First-principles data

We ran r²SCAN+rVV10 on YCuTe2 (P3m1) and found that its minimum optical phonon frequency at q = 0 is 71 cm^-1 and its highest phonon frequency is 205 cm^-1.
We ran r²SCAN+rVV10 on NaLiF2 (R3m) and found that its minimum optical phonon frequency at q = 0 is 65 cm^-1 and its ω<sub>max</sub>(Γ) with LO–TO splitting is 761 cm^-1.
We ran r²SCAN+rVV10 on TiK2S3 (C2/c, No. 15) and found that its minimum optical phonon frequency at q = 0 is 54 cm^-1 and its ω<sub>max</sub>(Γ) with LO–TO splitting is 501 cm^-1.
When CaPd2I6 (C2/m) is calculated with r²SCAN+rVV10, the minimum optical phonon frequency at q = 0 is 38 cm^-1 and the ω<sub>max</sub>(Γ) with LO–TO splitting is 209 cm^-1.
We ran r²SCAN+rVV10 on Sn<sub>6</sub>SiF<sub>16</sub> (C2/c) and found that its minimum optical phonon frequency at q = 0 is 17 cm^-1, its ω<sub>max</sub>(Γ) with LO–TO splitting is 752 cm^-1 and its minimum eigenvalue of the static dielectric tensor is 12.64.
When Au<sub>4</sub>P<sub>2</sub>S<sub>6</sub> (C2/m) is calculated with r²SCAN+D4, the minimum optical phonon frequency at q = 0 is -106 cm^-1 and the ω<sub>max</sub>(Γ) with LO–TO splitting is 596 cm^-1.
When CdSnGeS4 (I-4) is calculated with r²SCAN+rVV10, the minimum optical phonon frequency at q = 0 is -88 cm^-1 and the ω<sub>max</sub>(Γ) with LO–TO splitting is 414 cm^-1.
We ran r²SCAN+rVV10 on KGe<sub>3</sub>P<sub>3</sub> (Pmc2<sub>1</sub>) and found that its minimum optical phonon frequency at q = 0 is 43 cm^-1 and its ω<sub>max</sub>(Γ) with LO–TO splitting is 401 cm^-1.
We ran r²SCAN+rVV10 on NaLiY2F8 (Cmcm) and found that its minimum optical phonon frequency at q = 0 is -43 cm^-1 and its ω<sub>max</sub>(Γ) with LO–TO splitting is 596 cm^-1.
When Sn<sub>4</sub>CdCs<sub>2</sub> (Imm2) is calculated with r²SCAN+rVV10, the minimum optical phonon frequency at q = 0 is 26 cm^-1 and the ω<sub>max</sub>(Γ) with LO–TO splitting is 185 cm^-1.
When Na<sub>2</sub>CsAsS<sub>4</sub> (I-42m) is calculated with r²SCAN+rVV10, the minimum optical phonon frequency at q = 0 is 48 cm^-1 and the ω<sub>max</sub>(Γ) with LO–TO splitting is 433 cm^-1.
We ran r2SCAN on GaBeIr<sub>2</sub> (Fm-3m) and found that its minimum optical phonon frequency at q = 0 is 160 cm^-1 and its maximum phonon frequency ω<sub>max</sub> at the Gamma point (no NAC) is 349 cm^-1.
We ran r²SCAN+rVV10 on PaLiP<sub>2</sub> (I4<sub>1</sub>/amd) and found that its minimum optical phonon frequency at q = 0 is -21 cm^-1 and its ω<sub>max</sub>(Γ) with LO–TO splitting is 395 cm^-1.
We ran r²SCAN+rVV10 on K2PdTe2 (Immm) and found that its minimum optical phonon frequency at q = 0 is 49 cm^-1 and its ω<sub>max</sub>(Γ) with LO–TO splitting is 204 cm^-1.
When silver(I) tricyanomethanide (AgC<sub>4</sub>N<sub>3</sub>) (P-1) is calculated with r²SCAN+D4, the minimum optical phonon frequency at q = 0 is 23 cm^-1 and the ω<sub>max</sub>(Γ) with LO–TO splitting is 2286 cm^-1.
When RbNaZnTe2 (C2/c) is calculated with r²SCAN+rVV10, the minimum optical phonon frequency at q = 0 is 26 cm^-1 and the ω<sub>max</sub>(Γ) with LO–TO splitting is 206 cm^-1.
We ran r²SCAN+rVV10 on HfBa<sub>2</sub>S<sub>4</sub> (I4/mmm) and found that its minimum optical phonon frequency at q = 0 is 61 cm^-1 and its ω<sub>max</sub>(Γ) with LO–TO splitting is 427 cm^-1.
We ran r²SCAN+rVV10 on B2O3 (C2) and found that its minimum optical phonon frequency at q = 0 is 67 cm^-1 and its ω<sub>max</sub>(Γ) with LO–TO splitting is 1579 cm^-1.
We ran r²SCAN+rVV10 on KNa<sub>2</sub>B<sub>3</sub>F<sub>12</sub> (C222) and found that its minimum optical phonon frequency at q = 0 is -25 cm^-1 and its ω<sub>max</sub>(Γ) with LO–TO splitting is 1169 cm^-1.
We ran r²SCAN+rVV10 on Al<sub>2</sub>Be<sub>3</sub>Na<sub>2</sub>F<sub>14</sub> (P2<sub>1</sub>) and found that its minimum optical phonon frequency at q = 0 is 41 cm^-1 and its ω<sub>max</sub>(Γ) with LO–TO splitting is 950 cm^-1.
When orthorhombic carnegieite AlNaSiO<sub>4</sub> is calculated with r²SCAN+rVV10, the minimum optical phonon frequency at q = 0 is 56 cm^-1 and the ω<sub>max</sub>(Γ) with LO–TO splitting is 1095 cm^-1.
When KCaBi (P4/nmm) is calculated with r²SCAN+rVV10, the minimum optical phonon frequency at q = 0 is 56 cm^-1, the ω<sub>max</sub>(Γ) with LO–TO splitting is 198 cm^-1 and the average frequency of the IR-active modes is 65 cm^-1.
When AgLi<sub>2</sub>As (Cmcm) is calculated with r²SCAN+rVV10, the minimum optical phonon frequency at q = 0 is 33 cm^-1 and the ω<sub>max</sub>(Γ) with LO–TO splitting is 392 cm^-1.
We ran r²SCAN+rVV10 on Rb2TeBr4 (P4/mmm) and found that its minimum optical phonon frequency at q = 0 is 47 cm^-1 and its ω<sub>max</sub>(Γ) with LO–TO splitting is 196 cm^-1.
We ran r²SCAN+rVV10 on tetragonal CsAuBr3 perovskite (#139) and found that its minimum optical phonon frequency at q = 0 is 37 cm^-1, its ω<sub>max</sub>(Γ) with LO–TO splitting is 241 cm^-1 and its average frequency of the IR-active modes is 50 cm^-1.
When trihafnium tetranitride (Hf<sub>3</sub>N<sub>4</sub>) (R-3m) is calculated with r²SCAN+rVV10, the minimum optical phonon frequency at q = 0 is 62 cm^-1, the ω<sub>max</sub>(Γ) with LO–TO splitting is 790 cm^-1 and the average frequency of the IR-active modes is 143 cm^-1.
When dilithium cyanamide (Li<sub>2</sub>CN<sub>2</sub>) (I4/mmm) is calculated with r²SCAN+D4, the minimum optical phonon frequency at q = 0 is 292 cm^-1 and the ω<sub>max</sub>(Γ) with LO–TO splitting is 2221 cm^-1.
We ran r2SCAN on Re<sub>2</sub>WRb<sub>4</sub>O<sub>12</sub> (P-3) and found that its minimum optical phonon frequency at q = 0 is 11 cm^-1.
When Na3SrB5O10 (P-1) is calculated with r²SCAN+rVV10, the minimum optical phonon frequency at q = 0 is 53 cm^-1 and the ω<sub>max</sub>(Γ) with LO–TO splitting is 1526 cm^-1.
We ran r²SCAN+D4 on γ-zinc(II) chloride and found that its minimum optical phonon frequency at q = 0 is 36 cm^-1, its ω<sub>max</sub>(Γ) with LO–TO splitting is 317 cm^-1 and its minimum eigenvalue of the static dielectric tensor is 3.41.
We ran r²SCAN+rVV10 on metavanadic acid (VO<sub>2</sub>(OH)) (C2) and found that its minimum optical phonon frequency at q = 0 is 87 cm^-1 and its ω<sub>max</sub>(Γ) with LO–TO splitting is 3116 cm^-1.
When AlCuCa<sub>2</sub>C<sub>2</sub> (Ibam) is calculated with r²SCAN+rVV10, the minimum optical phonon frequency at q = 0 is 94 cm^-1 and the ω<sub>max</sub>(Γ) with LO–TO splitting is 544 cm^-1.